DFT results

ZnPb3SSe3 (Cm, no. 8) by GGA-PBEsol → ΔEf -0.5 eV atom⁻¹
NbZr2Ru4Ge2Si2 (Immm) by GGA-PBEsol → bulk modulus K 205 GPa
AgCuAl2S4 (I-42m), at 5 GPa by SOGGA → cell volume per atom 18 Å^3/atom
ZnPd4Fe (P4/mmm, no. 123) by PBEsol+DMFT (remark: not the ground state) → maximum long-time d-shell magnetic moment in the paramagnetic phase 2.867 Bohr magnetons, instantaneous d-shell moment (maximum over sites) 2.997 Bohr magnetons